Simulation summary

In the lab, NdN (Fm-3m) shows a formation enthalpy of -1.69 eV/atom (rock salt). At the RPBE level, NaCl-type NdN shows an energy of formation of -1.2 eV per atom.